Computed values

When Ba(NO$_{2}$)$_{2}$·H$_{2}$O [P6$_{5}$] is calculated with HSE06 hybrid DFT, the calculated E$_{g}$^dir is 4.36 eV and the calculated E$_{g}$^SOC is 4.35 eV.
When Rb3InI4 [Cmmm] is calculated with HSE06 hybrid DFT, the calculated E$_{g}$^dir is 3.70 eV, the calculated E$_{g}$^SOC is 3.59 eV and the calculated lowest direct bandgap including spin-orbit interaction is 3.59 eV.
When AlCrMoO$_{6}$ [P4$_{2}$nm] is calculated with HSE06 hybrid DFT, the calculated E$_{g}$^dir is 2.32 eV.
When 6H-perovskite Ba$_{3}$LuO$_{9}$Ru$_{2}$ is calculated with HSE06 hybrid DFT, the calculated E$_{g}$^dir is 1.66 eV.
When C$_{9}$H$_{17}$B$_{9}$FeO$_{2}$ [P$\bar{1}$] is calculated with HSE06 hybrid DFT, the calculated E$_{g}$^dir is 3.92 eV and the calculated E$_{g}$^SOC is 3.89 eV.
We ran HSE06 hybrid DFT on Cs$_{3}$H$_{5}$Mn [I4/mcm] and found that its calculated E$_{g}$^dir is 3.44 eV.
When C$_{13}$H$_{9}$ClF$_{5}$N [Pc] is calculated with r²SCAN+rVV10, the calculated E$_{g}$^dir is 4.33 eV.
We ran HSE06 hybrid DFT on PtAu2F8 [P21/c] and found that its calculated E$_{g}$^dir is 2.60 eV and its calculated E$_{g}$^SOC is 2.02 eV.
We ran HSE06 hybrid DFT on rubidium potassium cobalt hydride (Rb$_{2}$KCoH$_{6}$) [Fm$\bar{3}$m] and found that its calculated E$_{g}$^dir is 4.41 eV and its calculated E$_{g}$^SOC is 4.34 eV.
When TlYOSe [P4/nmm] is calculated with r²SCAN+rVV10, the calculated E$_{g}$^dir is 1.41 eV and the calculated E$_{g}$^SOC is 0.80 eV.
When ordered ZnTe$_{0.2}$Se$_{0.8}$ [I$\bar{4}$m2] is calculated with HSE06 hybrid DFT, the calculated E$_{g}$^dir is 2.07 eV, the calculated E$_{g}$^SOC is 1.83 eV and the calculated lowest direct bandgap including spin-orbit interaction is 1.83 eV.
When Cu(HSO$_{4}$)$_{2}$ (copper(II) hydrogen sulfate) [P2$_{1}$/c] is calculated with HSE06 hybrid DFT, the calculated E$_{g}$^dir is 4.23 eV.
We ran r²SCAN+rVV10 on GeK$_{2}$MnSe$_{4}$ [I$\bar{4}$2m] and found that its calculated E$_{g}$^dir is 1.86 eV.
We ran HSE06 hybrid DFT on InO$_{6}$PZn$_{2}$ [C2/c] and found that its calculated E$_{g}$^dir is 4.16 eV and its calculated E$_{g}$^SOC is 4.07 eV.
When HfP$_{2}$S$_{6}$ [R3] is calculated with HSE06 hybrid DFT, the calculated E$_{g}$^dir is 2.96 eV, the calculated E$_{g}$^SOC is 2.87 eV and the calculated lowest direct bandgap including spin-orbit interaction is 2.92 eV.
We ran HSE06 hybrid DFT on Br$_{6}$Cs$_{2}$GeMg [Fm$\bar{3}$m] and found that its calculated E$_{g}$^dir is 3.57 eV and its calculated E$_{g}$^SOC is 3.09 eV.